{"formula": "Zn2Cd2Se2STe", "sg": "Pmm2, No. 25", "xc": "PBEsol+D3(BJ)", "remark": "doubtful: it includes the strain energy of another functional's geometry", "enthalpy of mixing ΔH_mix from the Pmm2 end members Cd4Se2STe and Zn4Se2STe [meV atom⁻¹]": 14.96}
{"formula": "Zn3CdSe2STe", "sg": "Pmm2, No. 25", "xc": "HSE06+D3(BJ)", "remark": "doubtful: it includes the strain energy of another functional's geometry", "enthalpy of mixing ΔH_mix from the Pmm2 end members Cd4Se2STe and Zn4Se2STe [meV atom⁻¹]": -0.796}